Calculated properties

Calculations on a sulfur-site vacancy in ordered ZnSe0.8S0.2 [R3m] (growth conditions giving the lowest defect formation energy) with r2SCAN with HSE06 band edges (remark: further charges may be stable) yield a formation energy with Fermi level in mid gap of 1.87 eV.